Calculated properties

[r2SCAN meta-GGA] amorphous In-Ga oxide (In:Ga = 1:2), H atom (neighbours Ga at 1.62 Å (which has 3 O), In at 2.11 Å (5 O), In at 2.44 Å (5 O); nearest O at 2.58 and 2.73 Å) at an O vacancy holding one H (charge +1; as H on metal; the missing O was bonded to 2 In and 1 Ga; nearest metals Ga at 1.7 Å, In at 2.1 Å, In at 2.3 Å, Ga at 3.4 Å and Ga at 3.5 Å) (remark: such values missed their lab check, which had only other elements; a learned potential made the glass): nuclear quadrupole coupling constant C_Q of ²H = 0.076 MHz, electric field gradient asymmetry parameter = 0.30
[r2SCAN meta-GGA] Ta (space group P42/mnm), H migration by the interstitial mechanism, at the highest saddle for diffusion along [001], H next to 3 Ta: closest H-Ta contact = 1.84 angstrom, distance from H to the nearest ideal Ta lattice site = 1.74 angstrom, hydrogen hopping distance = 1.49 angstrom
[r2SCAN molecular dynamics] HfO2(-111) (monoclinic, fluorinated, 18.3 F/nm²), one impact of a neutral 25 eV Kr atom, 0° off-normal, 0 K slab, initial line of flight 1.14 Å from F (1.0 Å above z = 0) and 1.30 Å from Hf (0.5 Å below), depth z positive into the slab from the outermost host atom (remark: the total energy wasn't well conserved; one trajectory, not a mean): kinetic energy (KE) of the substrate atoms at a simulation time of 295.8 fs = 8.16 eV
[rev-vdW-DF2//r2SCAN+rVV10] clean TiN(100), reaction InMe2* → InMe* + Me* (further dissociation; following InMe3 → InMe2* + Me*; the grafted In is bonded to one N of the surface), slab model with a 1.16 nm² lateral cell (remark: not checked against measurements; its electronic state is in doubt; the reference surface relaxed to a lower form): ΔrE = 0.00 eV
[DFT-LDA] monolayer PbTe in the SnS structure, initialized with a polar distortion and relaxed (remark: not checked against measurements; it has no polar well): lattice parameter in the armchair direction = 4.513 angstrom, lattice parameter in the zigzag direction = 4.513 angstrom, thickness measured from the bottom atomic plane to the top atomic plane = 3.29 angstrom, off-center displacement of the metal ions along the armchair axis = 0.000 angstrom
[harmonic transition-state theory on rev-vdW-DF2] the reaction Al(CH3)2ClI* → Al(CH3)ClI* + CH3* on Al/Cu-terminated η2-CuAl(001) (axes b < c < a) (remark: this method missed its lab check on barriers): log10(k1/s⁻¹), forward step, T = 200 °C = 2.4, log10(k1/s⁻¹), forward step, T = 300 °C = 4.1, log10(k1/s⁻¹), forward step, T = 400 °C = 5.2, log₁₀(k_−1/s⁻¹), reverse step, per site with θ = 1 for each reacting adsorbate, T = 300 °C = -0.8
[r2SCAN-D4//ωB97X-D3(BJ)] gas-phase abstraction Ti(CH3CH(CH3)O)4 + CH3 → Ti(CH3CH(CH3)O)3(CH3C(CH3)O) + CH4 (remark: the same calculation in ωB97M-V missed its lab check on activation energies): enthalpy of activation at 298 K (doublet pathway, from separated reactants) = 8.1 kJ mol⁻¹
[DFT (PBEsol)] Zn_5/1T-PtSe2 (monolayer), lowest-energy structure found, unreacted with the surface (remark: the same calculation in r2SCAN+rVV10 missed its lab check; the flat form isn't level): island binding energy per atom with respect to well-separated adatoms (> 0 if bound) = 0.32 eV, dissociation energy for loss of one atom as an isolated adatom = 0.59 eV, E/atom above the bulk metal = 0.89 eV, binding energy per atom relative to free atoms (positive = bound) = 0.69 eV, energy to split into supported clusters of 3 and 2 atoms = 0.86 eV